Calculated properties

Br/Si(100)-(2×1) (two Br per dimer, one on each atom), one impact of a neutral 25 eV Ar atom, incident along the normal, aimed at a point 0.1 Å from the middle of the widest gap between the top atoms, on a line that passes 1.90 Å from Si 1.2 Å below the top and 0.15 Å from Si 2.5 Å below the top, slab at 0 K, depths below the host's highest atom, negative above it / r2SCAN molecular dynamics (remark: one trajectory, not a mean) / potential energy gained by the system at time 37.5 fs 1.46 eV / potential energy gained by the system at time 43.6 fs 1.69 eV / potential energy gained by the system at time 62.7 fs 13.76 eV / potential energy gained by the system at time 75.9 fs 10.89 eV / potential energy gained by the system at time 241.4 fs 15.85 eV / potential energy gained by the system at time 400 fs 14.65 eV
initially adsorbate-free Al(100) slab with F added at an areal density of 0.8 nm⁻², recoil ejection of F from the surface, kick along the outward normal to the F atom, which has 2 F-Al bonds to the surface and is outermost, 1.27 nm² cell at 0 K, one trajectory after a recoil of 5.873 eV / r2SCAN molecular dynamics (remark: the fragment may still share charge with the slab where its flight was stopped) / potential energy gained by the system at time 7.15 fs 0.82 eV / potential energy gained by the system at time 15.15 fs 2.06 eV / potential energy gained by the system at time 22.84 fs 2.88 eV / potential energy gained by the system at time 33.65 fs 3.62 eV / potential energy gained by the system at time 46.44 fs 4.13 eV / potential energy gained by the system at time 58.4 fs 4.43 eV
rearranged form of amorphous Si3N4 with F and NH, one impact of a neutral 50 eV Ar atom, incident along the normal, on a line that passes 0.33 Å from H 1.0 Å below the top and 0.78 Å from N 1.8 Å below the top, slab at 0 K, depths below the host's highest atom, negative above it / r2SCAN molecular dynamics (remark: one trajectory, not a mean; a learned potential made the glass) / potential energy gained by the system at time 0.8 fs -0.03 eV / potential energy gained by the system at time 5 fs 0.07 eV / potential energy gained by the system at time 9.2 fs 1.13 eV / potential energy gained by the system at time 13.5 fs 6.39 eV / potential energy gained by the system at time 16.9 fs 11.43 eV / potential energy gained by the system at time 18.4 fs 13.50 eV
aminated monoclinic HfO2(001), with 3.8 bridging NH2 and 3.8 bridging OH per nm², one impact of a neutral 25 eV Ar atom, incident along the normal, aimed at a point 0.1 Å from the highest Hf atom, on a line that passes 1.90 Å from H 1.2 Å above the top and 1.82 Å from N 0.4 Å above the top, slab at 0 K, depths below the host's highest atom, negative above it / r2SCAN molecular dynamics (remark: one trajectory, not a mean) / potential energy gained by the system at time 122.2 fs 7.53 eV
rearranged form of amorphous SiO2 with OH, then modified (added HF: 0.7 per nm²), recoil ejection of Si(OH)2 from the surface, kick along the outward normal to the group Si(OH)2 as a whole, which has 2 Si-O bonds to the surface and whose Si lies 2.52 Å below the highest atom, 1.45 nm² cell at 0 K, one trajectory after a recoil of 16.64 eV / r2SCAN molecular dynamics (remark: a learned potential made the glass) / potential energy gained by the system at time 7.54 fs 2.07 eV / potential energy gained by the system at time 15.09 fs 4.44 eV / potential energy gained by the system at time 24.29 fs 6.49 eV / potential energy gained by the system at time 36.28 fs 8.31 eV / potential energy gained by the system at time 48.28 fs 9.24 eV / potential energy gained by the system at time 63.28 fs 10.02 eV
initially adsorbate-free W(110) slab with Cl added at an areal density of 7.1 nm⁻², recoil ejection of W from the surface, kick along the outward normal to the W atom, which has 10 W-W and 2 W-Cl bonds to the surface and lies 1.93 Å below the highest atom, 0.85 nm² cell at 0 K, one trajectory after a recoil of 13.18 eV / r2SCAN molecular dynamics / potential energy gained by the system at time 157.51 fs 10.20 eV / potential energy gained by the system at time 202.17 fs 9.92 eV / potential energy gained by the system at time 260.22 fs 10.71 eV / potential energy gained by the system at time 367.31 fs 10.20 eV
Si0.5Ge0.5(100)-(2 × 1) with singly H-capped dimer atoms and 19.6 × 10¹⁴ cm⁻² of added O, recoil ejection of OH from the surface, kick along the outward normal to the group OH as a whole, which has 1 O-Si bond to the surface and whose O lies 1.43 Å below the highest atom, 1.22 nm² cell at 0 K, one trajectory after a recoil of 7.25 eV / r2SCAN molecular dynamics / potential energy gained by the system at time 6.19 fs 1.69 eV / potential energy gained by the system at time 13.62 fs 3.46 eV / potential energy gained by the system at time 22.49 fs 4.84 eV / potential energy gained by the system at time 35.99 fs 5.59 eV / potential energy gained by the system at time 51.88 fs 5.79 eV / potential energy gained by the system at time 72.88 fs 6.23 eV
unterminated amorphous Al2O3, one impact of a neutral 35 eV Ar atom, incident along the normal, aimed at a point 0.1 Å from the highest Al atom, on a line that passes 0.10 Å from Al 0.5 Å below the top and 1.69 Å from O at the top, slab at 0 K, depths below the host's highest atom, negative above it / r2SCAN molecular dynamics (remark: one trajectory, not a mean; a learned potential made the glass) / potential energy gained by the system at time 71.3 fs 19.79 eV / potential energy gained by the system at time 95.1 fs 17.37 eV / potential energy gained by the system at time 120.7 fs 19.26 eV / potential energy gained by the system at time 162 fs 14.88 eV / potential energy gained by the system at time 203.5 fs 12.63 eV
bare TiN(100) modified by 3:1 Cl-for-N replacement (2.8/nm²), recoil ejection of Ti from the surface, kick along the outward normal to the Ti atom, which has 1 Ti-N and 4 Ti-Cl bonds to the surface and lies 0.48 Å below the highest atom, 0.71 nm² cell at 0 K, one trajectory after a recoil of 9.7 eV / r2SCAN molecular dynamics / potential energy gained by the system at time 83.67 fs 7.43 eV / potential energy gained by the system at time 106.13 fs 8.33 eV / potential energy gained by the system at time 131.39 fs 7.93 eV / potential energy gained by the system at time 159.46 fs 8.52 eV